Calculations on hcp-Ru STGB (112̄3)[11̄00] with O solute (one solute atom per 0.83 nm²) with PBEsol (remark: only its sign in r2SCAN was checked against measurements) yield a Rice-Wang change in the work of separation per solute atom (negative if embrittling) (solute left where the cleavage finds it) of -2.61 eV. With r²SCAN+rVV10, we obtain for the reaction Si-O + H2O → Si-OH + H-O of one molecule with one Si-O bond in a-Al₂SiO₅ (at one 1.6 Å bond picked as typical, with the attacked Si bonded to 4 O, and the leaving O to 2 Si at an angle of 137° to the bond, in the product) (remark: a learned potential made the glass; other bonds change too; the attacked bond doesn't fully break) a Bader charge of the attacked Si of 3.25 e, a Bader charge of the leaving O of -1.52 e, a Bader charge of the molecule's O of -1.53 e and a Bader charge of the transferred H of 0.68 e. With ωB97X-D3(BJ), we obtain for gaseous Ru(EtCp)Me⁺ (doublet, cation of: (ethylcyclopentadienyl)(methyl)ruthenium) a zero-point energy of 4.827 eV. Calculations on a molybdenum interstitial defect in InAs (indium arsenide) with r²SCAN+rVV10 with HSE06 band edges (remark: a lower state may be missing; a charge may not be stable; a further charge may be stable; this method missed its lab check) yield a highest stable charge of 3 e.